DFT results

Crystal, Symmetry, Case, Method, Remark, Result
InGaZnO4, P2/m, "Li on Zn's site next to a vacancy of O, with its cations ordered, on the O site with 3 In + 1 Zn neighbours at a mean 2.12 Å, net spin 0 μB at charge +1 and 1 μB at charge 0, in a metastable form at charge +1", r2SCAN, one charge is never the lowest (negative U); one charge would lose its carrier to a band; such values missed their lab check, "relaxation energy in charge state +1, from the equilibrium geometry of charge state 0 0.89 eV; S (q = +1, from the q = 0 geometry) 36; effective vibrational energy ħΩ of the charge +1 state along the +1/0 configuration coordinate 20 meV; effective vibrational energy ħΩ of the charge 0 state along the +1/0 configuration coordinate 18 meV; free-to-bound emission linewidth at 0 K (hole capture in charge state 0) 0.42 eV"
baddeleyite-type HfO2, -, "copper interstitial, total magnetization (μB): 1 for q = +2, 0 for q = +1", DD-r2SCAN, such values missed their lab check, "relaxation energy in charge state +2, from the equilibrium geometry of charge state +1 1.99 eV; relaxation energy in charge state +1, from the equilibrium geometry of charge state +2 1.49 eV"
α-quartz SiO2, P3221, "interstitial Na, net spin 1 μB at charge 0 and 0 μB at charge -1, in a metastable form at charge -1", r2SCAN, one charge is never the lowest (negative U); such values missed their lab check, "relaxation energy in charge state 0, from the equilibrium geometry of charge state -1 3.44 eV"
GaN, -, "substitutional antimony impurity at the gallium site, total magnetization (μB): 1 for q = +1, 0 for q = 0", HISS, such values missed their lab check, "relaxation energy in charge state +1, from the equilibrium geometry of charge state 0 1.53 eV; relaxation energy in charge state 0, from the equilibrium geometry of charge state +1 0.95 eV"
β-Si3N4, -, "complex formed by the oxygen interstitial and the hydrogen interstitial, μ_tot(q = -2) = 1 μB, μ_tot(q = -3) = 0 μB, q = -3 in a metastable atomic configuration", HSE06, one charge is never the lowest (negative U); the pair isn't bound at some charges; such values missed their lab check, "relaxation energy in charge state -2, from the equilibrium geometry of charge state -3 1.97 eV; S (q = -2, from the q = -3 geometry) 41; effective vibrational energy ħΩ of the charge -2 state along the -2/-3 configuration coordinate 44 meV; effective vibrational energy ħΩ of the charge -3 state along the -2/-3 configuration coordinate 51 meV; free-to-bound emission linewidth at 0 K (hole capture in charge state -3) 0.78 eV"
Si, -, "yttrium interstitial, total magnetization (μB): 2 for q = +1, 3 for q = 0", r2SCAN, the spin is unsure; such values missed their lab check, "relaxation energy in charge state +1, from the equilibrium geometry of charge state 0 0.05 eV; S (q = +1, from the q = 0 geometry) 1.8; effective vibrational energy ħΩ of the charge +1 state along the +1/0 configuration coordinate 28 meV; relaxation energy in charge state 0, from the equilibrium geometry of charge state +1 0.04 eV; S (q = 0, from the q = +1 geometry) 1.6; effective vibrational energy ħΩ of the charge 0 state along the +1/0 configuration coordinate 26 meV"
AlN, -, "substitutional germanium impurity at the nitrogen site, total magnetization (μB): 0 for q = +5, 1 for q = +4", DD-r2SCAN, one charge is never the lowest (negative U); an unsure charge correction; such values missed their lab check, "relaxation energy in charge state +5, from the equilibrium geometry of charge state +4 1.89 eV; relaxation energy in charge state +4, from the equilibrium geometry of charge state +5 1.62 eV"
4H-SiC, -, "substitutional magnesium impurity at the silicon site, at the k site of Si, total magnetic moment 3 μ_B for q = +1 and 2 μ_B for q = 0", r2SCAN, such values missed their lab check, "relaxation energy in charge state +1, from the equilibrium geometry of charge state 0 0.21 eV; S (q = +1, from the q = 0 geometry) 2.9; effective vibrational energy ħΩ of the charge +1 state along the +1/0 configuration coordinate 56 meV; relaxation energy in charge state 0, from the equilibrium geometry of charge state +1 0.21 eV; S (q = 0, from the q = +1 geometry) 2.7; effective vibrational energy ħΩ of the charge 0 state along the +1/0 configuration coordinate 62 meV"